Within GGA-PBEsol, a (001)-oriented surface of anticotunnite Mg2Si (12.0 Å film) is found to have a density of states within about 0.2 eV of the Fermi level of 0.225 states/eV per atom.